Computed values

According to rVV10, Ta15PbW16 in No. 107 has a density of states within about 0.4 eV of the Fermi level of 0.698 states/eV per atom.
According to DFT (r2SCAN), V(Al)× (next to 8 Al, 1 Mo and 3 Ta) in TaMoCuAl8 in No. 8 (33-atom cell) has a density of states within about 0.4 eV of the Fermi level of 0.297 states/eV per atom.
According to rVV10, Nb(Ti) in HfTi2B4 in No. 71 (1 in 10) has a density of states within about 0.4 eV of the Fermi level of 0.334 states/eV per atom.
At the hybrid DFT (HSE06) level, RhPtGe in No. 216 shows a density of states within about 0.4 eV of the Fermi level of 0.282 states/eV per atom.
At the BEEF-vdW level, Sc7Ge2Te2 in No. 44 shows a density of states within about 0.4 eV of the Fermi level of 1.031 states/eV per atom.
At the DFT (r2SCAN) level, Pt(In)× in Hf6PtIn2 in No. 189 (27-atom cell) shows a density of states within about 0.4 eV of the Fermi level of 0.831 states/eV per atom.
According to DFT (PBEsol), Li(Ga) (5-fold site) in La2Au4ZnGa3 in No. 115 (1 in 12) has a density of states within about 0.4 eV of the Fermi level of 0.582 states/eV per atom.
According to DFT-LDA, a neutral O interstitial in SbP in P-1 (36-atom cell) has a density of states within about 0.4 eV of the Fermi level of 0.225 states/eV per atom.